When Si$_3$As$_4$ (P$\bar{4}$3m, #215) (anion: As) is calculated with r2SCAN, the reaction energy for hydrolysis to AsH$_3$ is -1.49 eV per H₂O.